Computed values

Crystal & Space group & Case & Method & Remark & Result & experiment \\
\hline
K4RhO5 & I4 & - & HSE06 hybrid DFT & - & theoretical largest energy gap near the Fermi level 1.978 eV; theoretical energy separation between the highest filled and lowest empty states 1.978 eV; maximum site-projected spin moment 1.308 μB & - \\
RaAlO$_{6}$I & P312 & neutral Al self-interstitial ($\mathrm{Al_{i}}$), 27 atoms per supercell & r2SCAN meta-GGA & doubtful: the cell's symmetry or starting geometry may have kept it from a lower structure & maximum change in position of a host atom 0.483 Å & - \\
A15 Nb$_{3}$Ir & - & Cd substituting for Nb (CdNb), sublattice concentration 1/24 & r²SCAN+SOC & doubtful & substitution energy E$_{sub}$ 1.54 eV & - \\
Ba$_{2}$AgCu & P2$_{1}$/m & - & MS-B86bl & - & near-Fermi-level density of states (DOS, window half-width ≈ 0.2 eV) 0.735 states/eV per atom & - \\
ordered Mg$_{0.125}$Zn$_{0.875}$O & I$\bar{4}$m2 & - & GAM & - & 50th-percentile optical transition energy 7.161 eV & - \\
BaAuIn$_{2}$Si & I4mm & - & rev-vdW-DF2 & - & near-Fermi-level density of states (DOS, window half-width ≈ 0.4 eV) 0.367 states/eV per atom & - \\
Ta$_{2}$NbWS$_{8}$ & Pmm2 & neutral Ta monovacancy (VTa) (site 2 of 2), pure-element reservoirs, 24-atom supercell & PET-OMat-S (machine-learned potential) & doubtful: it includes the strain energy of another functional's geometry & E$_{f}$ 5.68 eV & - \\
ScCu5Ga7 & C2 & neutral C interstitial, 26-atom cell & r2SCAN meta-GGA & - & near-Fermi-level density of states (DOS, window half-width ≈ 0.4 eV) 0.252 states/eV per atom & - \\
HfRhCuZn & F-43m & - & BEEF-vdW & - & near-Fermi-level density of states (DOS, window half-width ≈ 0.4 eV) 0.638 states/eV per atom & - \\
CuGe$_{2}$P$_{3}$ (010) & Cc & slab thickness = 5.7 Å & GAM & doubtful: it includes the strain energy of another functional's geometry & γ$_{surf}$ 0.70 J m⁻² & - \\
Ag$_{2}$GeTe$_{3}$ (010) & Cmc2$_{1}$ & slab thickness = 3.8 Å & r2SCAN meta-GGA & - & ionisation energy 5.21 eV & - \\
roquesite (CuInS$_{2}$) & - & - & HISS & - & theoretical largest energy gap near the Fermi level 1.928 eV; theoretical energy separation between the highest filled and lowest empty states 1.928 eV & band gap = 1.54 eV (chalcopyrite) \\